{"formula": "Sc4AlN5", "sg": "R-3m", "xc": "SevenNet-0+D3(BJ) (machine-learned potential)", "compression modulus [GPa]": 239}
{"formula": "ordered Hf0.5Ti0.5Se2", "sg": "Cmmm", "case": "+4.5% [100] uniaxial strain", "xc": "PET-MAD-S 1.6 (machine-learned potential)", "mean atomic volume [Å³ per atom]": 25}
{"formula": "In6PAs5", "sg": "Cm", "xc": "PBEsol", "mean atomic volume [Å³ per atom]": 28}
{"formula": "Pt6Ge2Si", "sg": "P-6", "xc": "PBE", "mean atomic volume [Å³ per atom]": 16}
{"formula": "tetragonal thallium indium selenide", "xc": "LDA", "computed bandgap [eV]": 0.5, "lab value": "band gap 1.2 eV (indirect)"}
{"formula": "Mg2SnS4", "sg": "Pnma", "case": "+2.4% [010] uniaxial strain", "xc": "LDA", "computed bandgap [eV]": 1.8, "lab value": "unstrained Mg2SnS4 (orthorhombic, Pnma): band gap 2.05 eV (approximate)"}
{"formula": "ordered Mo0.25W0.75S0.5Se1.5", "case": "sheet, in-plane strain: +3%, biaxial", "xc": "Stillinger-Weber (force field)", "elastic strain energy [meV per atom]": 23.78, "mean in-plane 2D stress (positive = tensile) [N/m]": 3.889}
{"formula": "PtNi2PdGe2Si2", "sg": "Pm", "xc": "PET-OMat-S (machine-learned potential)", "E_form [eV per atom]": -0.4}
{"formula": "Sr3FeWO7", "sg": "I4mm", "xc": "SevenNet-l3i5 (machine-learned potential)", "mean atomic volume [Å³ per atom]": 14}
{"formula": "Sr2V4O9F2", "sg": "C2/m", "xc": "PBE+U", "largest atomic spin magnetic moment [μB]": 1.020}
{"formula": "SnPt2S2Te3Se", "case": "sheet, -2.4% uniaxial strain along the shortest lattice vector", "xc": "r2SCAN+rVV10", "average electron effective mass [m_e]": 0.81}
{"formula": "ordered In0.25Ga0.25Al0.5As0.75Sb0.25", "sg": "P2_1", "xc": "PBEsol", "mean atomic volume [Å³ per atom]": 25}